* bare α-Al2O3(0001), O atom (bonded to H and C) of intact adsorbed EtCOOH, coverage 0.73 per nm²: HSE06 ΔSCF on r²SCAN+rVV10 geometries (remark: not checked against measurements; at best metastable, as a reacted form is lower; less sure, as electrons probably drifted into a level that the hole pulls down) core-level O 1s binding-energy shift (relative to O bonded to H and C in gaseous EtCOOH) 1.09 eV
* amorphous multicomponent oxide with In, Ga and Zn cations in a mole ratio of 2:1:3, O atom (neighbours Ga at 1.93 Å (which has 4 O), Zn at 1.97 Å (4 O), Ga at 2.01 Å (5 O), Zn at 2.19 Å (5 O)), quenched sample no. 2, free of defects: r²SCAN ΔSCF (remark: not checked against measurements; a learned potential made the glass) core-level O 1s binding-energy shift (relative to its element's mean in the defect-free film) 0.47 eV
* rutile GeO2 [No. 136], point defect Al_Ge, charge -1, atom: O with 2 Ge at 1.85 to 1.86 Å and 1 Al at 1.88 Å, 1.9 Å from the defect: PBEsol ΔSCF on r²SCAN geometries (remark: such values missed their lab check) core-level O 1s binding-energy shift (relative to the perfect crystal) -0.68 eV
* clean rutile-TiO2(110) slab, O atom (in ClMoO2; bonded to Mo) of the adsorbed product of the step MoO2Cl2 → MoO2Cl* + Cl*, surface coverage 0.87 nm⁻²: HSE06 ΔSCF on r²SCAN+rVV10 geometries (remark: not checked against measurements; the product may have lower forms) core-level O 1s binding-energy shift (relative to O bonded to Mo in gaseous MoO2Cl2) -1.55 eV
* low-density amorphous InGaZnO4 (5.53 g/cm³), O atom (neighbours Zn at 1.83 Å (which has 3 O), Ga at 1.84 Å (4 O), In at 2.15 Å (6 O); 3.07 Å from the defect) at an O vacancy (charge +2; the missing O was bonded to 1 Ga and 3 Zn; nearest metals Ga at 2.3 Å, Zn at 2.6 Å, Zn at 3.1 Å, Zn at 3.5 Å and Ga at 3.6 Å): HSE06 ΔSCF on r²SCAN geometries (remark: not checked against measurements; a learned potential made the glass; without the cell's charged background, about 0.2 eV higher per unit of positive charge) core-level O 1s binding-energy shift (relative to its element's mean in the defect-free film) -0.15 eV
* Al2O3 film on the Al0.25Ga0.75N(0001) substrate, O atom (bonded to 3 Al at 1.78 to 1.93 Å; 3.0 Å from the defect's centre; 5.3 Å into the amorphous Al2O3 from the interface at the Ga face (0001) of Al0.25Ga0.75N) at an O vacancy (charge +1; spin moment 1 μB; 4.8 Å into the amorphous Al2O3 from the interface at the Ga face (0001) of Al0.25Ga0.75N) in a stack: PBEsol ΔSCF on HSE06 geometries (remark: atoms' shifts narrowly missed their lab check; one small model of the interface; the glass has partly ordered; the mean of any spin-split line; atoms move off their sites) core-level O 1s binding-energy shift (relative to the same atom without the defect) 0.20 eV
* bare (110)-oriented molybdenum surface, O atom (bonded to C, and to 2 Mo of the surface; one of 2 alike) of intact adsorbed tricarbonyl(1,3-cyclohexadiene)ruthenium, surface coverage 0.89 nm⁻²: r²SCAN ΔSCF on r²SCAN+rVV10 geometries (remark: not checked against measurements) core-level O 1s binding-energy shift (relative to O bonded to C in gaseous Ru(chd)(CO)3, after adding the adsorbate-free surface's work function) -3.21 eV, initial-state part of the O 1s shift (relative to O bonded to C in gaseous Ru(chd)(CO)3, after adding the adsorbate-free surface's work function) -0.18 eV, final-state (screening) part of the O 1s shift (relative to O bonded to C in gaseous Ru(chd)(CO)3, after adding the adsorbate-free surface's work function) -3.03 eV
* low-cristobalite SiO2(101) with surface Si–CH3 species at an areal density of 4.9 nm⁻², O atom (in CO; bonded to C) of reacted CO (turned into C2H3O (with CH3 from the slab, on Si)), surface coverage 0.61 nm⁻²: PBEsol ΔSCF on r²SCAN+rVV10 geometries (remark: not checked against measurements; other products may be lower) core-level O 1s binding-energy shift (relative to O bonded to C in gaseous CO) -5.89 eV
* amorphous Si3N4 surface with 4.3 NH2 and 4.3 NH groups per nm², O atom (in a molecule with no bond to the surface; bonded to C; accepting an H bond from N) of intact adsorbed HCOOH, surface coverage 0.86 nm⁻²: HSE06 ΔSCF on r²SCAN+rVV10 geometries (remark: not checked against measurements; one small patch, and a learned potential made the glass; the surface is metastable, as it has a lower form; less sure, as electrons probably drifted into a level that the hole pulls down) core-level O 1s binding-energy shift (relative to O bonded to C in gaseous HCOOH) -2.75 eV
* TiN(111) with a complete O monolayer at the would-be N positions and 1/3 ML of H bound to O, O atom (bonded to Ti of the surface) of reacted N2O (split into N2 (with no bond to the surface) and O (on Ti)), surface coverage 1.08 nm⁻²: RPBE ΔSCF on r²SCAN+rVV10 geometries (remark: not checked against measurements; an idealized termination; other products may be lower) core-level O 1s binding-energy shift (relative to O bonded to N in gaseous N2O, after adding the adsorbate-free surface's work function) -9.11 eV
* amorphous multicomponent oxide with In, Ga and Zn cations in a mole ratio of 2:2:1, O atom (neighbours Ga at 1.95 Å (which has 5 O), Zn at 2.09 Å (5 O), In at 2.11 Å (5 O), In at 2.15 Å (6 O)), quenched sample no. 6, free of defects: LAK ΔSCF on r²SCAN geometries (remark: not checked against measurements; a learned potential made the glass) core-level O 1s binding-energy shift (relative to its element's mean in the defect-free film) -0.13 eV
* bare (111)-oriented iridium surface, O atom (in OS; bonded to S, and to Ir of the surface) of reacted SOCl2 (split into OS (on Ir) and 2 × Cl (on Ir)), surface coverage 0.98 nm⁻²: r²SCAN ΔSCF on r²SCAN+rVV10 geometries (remark: not checked against measurements; other products may be lower) core-level O 1s binding-energy shift (relative to O bonded to S in gaseous SOCl2, after adding the adsorbate-free surface's work function) -3.51 eV, initial-state part of the O 1s shift (relative to O bonded to S in gaseous SOCl2, after adding the adsorbate-free surface's work function) -0.02 eV, final-state (screening) part of the O 1s shift (relative to O bonded to S in gaseous SOCl2, after adding the adsorbate-free surface's work function) -3.49 eV